Simulation summary

Task: estimate the hybrid DFT (HSE06) result for the (001) facet of Pd3AuSn [C2/c, No. 15] (9.2 Å slab).
Answer: DOS near EF (about ±0.2 eV) 0.360 states/eV per atom

Q: What does PET-OMat-S (machine-learned potential) give for Zr4CoAg [P4/mmm, No. 123]?
A: The V/N is 19.9 Å3/atom.

Task: estimate the PET-MAD-S 1.6 (machine-learned potential) result for Ti2VSi3 [Amm2, No. 38].
Answer: lowest Γ-point phonon frequency excluding acoustic modes (imaginary reported as negative) 166.7 1/cm

Q: What does optB88-vdW give for substitutional lithium on the ruthenium site (LiRu) in Ru2Al3 [I4/mmm, No. 139] (sublattice concentration 1/18)?
A: The DOS near EF (about ±0.4 eV) is 0.307 states/eV per atom.

Q: What does DFT (r2SCAN) give for Zn3CdHg6S4Te6 [Pm]?
A: The V/N is 29.5 Å3/atom.

Task: estimate the DFT (r2SCAN) result for the (010) facet of Ni7Zn3 [C2/m, No. 12] (3.6 Å slab) (remark: doubtful).
Answer: vacuum work function 4.65 eV

Q: What does HISS give for substitutional copper on the magnesium site (CuMg) (site 2 of 2) in Mg5Zn3O8 [I4/mmm, No. 139] (sublattice concentration 1/10) (remark: doubtful)?
A: The calculated largest spacing between adjacent energy levels near the Fermi level is 4.098 eV.

Task: estimate the r2SCAN+SOC result for the (100) surface of SrZn3 [Pmmn] (6.4 Å film).
Answer: surface energy 0.79 J/m²

Q: What does OFR2 give for substitutional zinc on the gallium site (ZnGa) (site 3 of 6) in Ga6TeSe2S3 [P3m1, No. 156] (sublattice concentration 1/18) (remark: doubtful: it includes the strain energy of another functional's geometry)?
A: The substitutional energy is 0.59 eV.

Task: estimate the DFT-LDA result for the (100) surface of SrMgGe [Pnma] (15.5 Å film).
Answer: vacuum work function 4.25 eV

Q: What does DFT (PBEsol) give for substitutional germanium on the aluminum site (GeAl) in RbAlC2O6 [R-3, No. 148] (sublattice concentration 1/4)?
A: The substitutional energy is 5.60 eV.

Q: What does hybrid DFT (HSE06) give for SrMgZn [P31m]?
A: The DOS near EF (about ±0.4 eV) is 0.646 states/eV per atom.

Task: estimate the PET-OMAD-S (machine-learned potential) result for Ag8Sn [I4/mmm].
Answer: G_Hill 32.14 GPa, VRH Young's modulus 87.50 GPa, elastic constant C11 153.6 GPa, elastic constant C12 68.33 GPa, elastic constant C13 90.45 GPa and elastic constant C33 139.9 GPa

Task: estimate the DFT (PBEsol) result for ZrFeNiPd3 [R3m, No. 160].
Answer: V/N 15.0 Å3/atom

Task: estimate the hybrid DFT (HSE06) result for the (010) facet of Cd5SeTe4 [Imm2, No. 44] (11.3 Å slab).
Answer: E_vac − E_CBM 3.86 eV

Task: estimate the DFT (r2SCAN) result for the (110) facet of TaCo8 [I4/mmm, No. 139] (10.6 Å slab).
Answer: vacuum work function 4.43 eV